r2SCAN with HSE06 band edges predicts that a Mg-for-Ga substitution in orthorhombic Ga<sub>6</sub>Ca<sub>5</sub>O<sub>14</sub> in Cmc2<sub>1</sub>, no. 36 (site 8b at 0.24 0.1 0.27, in the growth that favours it most) has a formation energy with Fermi level in mid gap of 0.91 eV. r2SCAN with HSE06 band edges predicts that a W-on-Lu antisite defect in monoclinic WLu<sub>2</sub>O<sub>6</sub> in P2/c, no. 13 (site 4g at 0.3 0.32 0.92, in the growth that favours it most) (remark: further charges may be stable) has a formation energy with Fermi level in mid gap of -2.11 eV. r2SCAN with HSE06 band edges gives a Ti self-interstitial in rhombohedral barium titanium oxide (in the growth that favours it most) (remark: further charges may be stable) a formation energy with Fermi level in mid gap of -0.47 eV. r2SCAN with HSE06 band edges gives an O-for-N substitution in monoclinic Al<sub>3</sub>ScN<sub>4</sub> in Cm, no. 8 (site 2a at 0.56 0 0.25, in the growth that favours it most) (remark: further charges may be stable) a formation energy with Fermi level in mid gap of -0.36 eV. r2SCAN with HSE06 band edges predicts that Ge at a substitutional site in cubic carbon (C) in Fd-3m, no. 227 (in the growth that favours it most) has a formation energy with Fermi level in mid gap of 6.80 eV. r2SCAN with HSE06 band edges gives a Ti-on-Sr antisite defect in tetragonal strontium titanium oxide (in the growth that favours it most) (remark: further charges may be stable; By its imaginary polar vibration the perfect crystal would distort at 0 K, and these numbers are for the undistorted form) a formation energy with Fermi level in mid gap of -1.28 eV. r2SCAN with HSE06 band edges gives a La-for-Ba substitution in cubic barium tin oxide in Pm-3m, no. 221 (in the growth that favours it most) (remark: further charges may be stable; Its formation energy is below zero at every Fermi level, so either the crystal takes up this defect in bulk, or a competing phase that would limit it isn't listed) a formation energy with Fermi level in mid gap of -1.37 eV. r2SCAN with HSE06 band edges predicts that W on Ta's site in M-type LuTaO4 in C2/c (in the growth that favours it most) has a formation energy with Fermi level in mid gap of -0.60 eV. r2SCAN with HSE06 band edges gives a Mn-for-Ga substitution in cubic Ga<sub>8</sub>As<sub>7</sub>P in F-43m, no. 216 (site 16e at 0.13 0.13 0.13, in the growth that favours it most) (remark: further charges may be stable) a formation energy with Fermi level in mid gap of 0.70 eV. r2SCAN+rVV10 with HSE06 band edges gives a Mn-for-Al substitution in cubic Al<sub>4</sub>SbAs<sub>3</sub> in P-43m, no. 215 (in the growth that favours it most) a formation energy with Fermi level in mid gap of 1.16 eV. r2SCAN with HSE06 band edges gives a Mn-for-Ca substitution in rhombohedral CaBa<sub>2</sub>C<sub>6</sub>O<sub>6</sub>N<sub>6</sub> in R-3, no. 148 (in equilibrium with the phases into which the crystal would decompose) (remark: further charges may be stable) a formation energy with Fermi level in mid gap of 0.72 eV. r2SCAN with HSE06 band edges gives an Al-for-Hf substitution in monoclinic Hf<sub>2</sub>BaO<sub>5</sub> in C2/m, no. 12 (site 4i at 0.29 0 0.13, in the growth that favours it most) a formation energy with Fermi level in mid gap of -0.33 eV. r2SCAN with HSE06 band edges gives a H interstitial in tetragonal ZrBaN<sub>2</sub> in P4/nmm, no. 129 (in the growth that favours it most) a formation energy with Fermi level in mid gap of 0.10 eV. r2SCAN with HSE06 band edges gives a W-for-Nb substitution in triclinic Nb<sub>3</sub>Bi<sub>7</sub>O<sub>18</sub> in P1, no. 1 (site 1a at 0.83 0.64 0.79, in the growth that favours it most) (remark: further charges may be stable) a formation energy with Fermi level in mid gap of -0.24 eV. r2SCAN with HSE06 band edges predicts that interstitial Rb in RbZn4(BO3)3 in P2/c (in the growth that favours it most) (remark: further charges may be stable) has a formation energy with Fermi level in mid gap of 1.28 eV. r2SCAN with HSE06 band edges gives an Al-for-Ti substitution in monoclinic TiGe<sub>2</sub>O<sub>6</sub> in C2/c, no. 15 (in the growth that favours it most) a formation energy with Fermi level in mid gap of 1.03 eV. r2SCAN with HSE06 band edges predicts that a Si-for-Al substitution in monoclinic aluminum orthovanadate (AlVO<sub>4</sub>) in C2/m, no. 12 (in the growth that favours it most) (remark: further charges may be stable) has a formation energy with Fermi level in mid gap of -0.14 eV. r2SCAN with HSE06 band edges predicts that a Fe-for-Y substitution in X1-yttrium monosilicate (site 4e at 0.03 0.13 0.23, in the growth that favours it most) has a formation energy with Fermi level in mid gap of 0.97 eV. r2SCAN+rVV10 with HSE06 band edges predicts that Se vacancy in La4N2Se3 in C2/c (site 4e at 0 0.4 0.25, in the growth that favours it most) (remark: further charges may be stable) has a formation energy with Fermi level in mid gap of -0.79 eV. r2SCAN with HSE06 band edges predicts that a Cl-for-O substitution in tetragonal VTa<sub>9</sub>O<sub>25</sub> in I-4, no. 82 (site 8g at 0.06 0.43 0.49, in the growth that favours it most) has a formation energy with Fermi level in mid gap of 0.29 eV. r2SCAN with HSE06 band edges gives Ta on V's site in TaVO5 in P21/c (site 4e at 0.35 0.24 0.91, in the growth that favours it most) a formation energy with Fermi level in mid gap of 0.69 eV. r2SCAN with HSE06 band edges predicts that a W-for-Nb substitution in orthorhombic lithium triniobate (LiNb<sub>3</sub>O<sub>8</sub>) in Cmcm, no. 63 (site 8f at 0 0.13 0.56, in the growth that favours it most) (remark: further charges may be stable) has a formation energy with Fermi level in mid gap of -1.23 eV. r2SCAN with HSE06 band edges predicts that N on O's site in ZnAlON in Pmc21 (in equilibrium with the phases into which the crystal would decompose) has a formation energy with Fermi level in mid gap of 1.01 eV. r2SCAN with HSE06 band edges gives a S-for-N substitution in monoclinic Hf<sub>3</sub>O<sub>3</sub>N<sub>2</sub> in Cm, no. 8 (site 2a at 0.82 0 0.06, in the growth that favours it most) a formation energy with Fermi level in mid gap of 1.15 eV.